First-principles data

- Ti2AlC MAX phase, Sc on the Ti site, x_Sc = 6.25%: DFT (r2SCAN) cell parameter a 3.068 Å, cell length c 13.79 Å, average distance from the dopant site to its 3 nearest neighbors 2.230 Å, relative change in volume per atom 1.417 %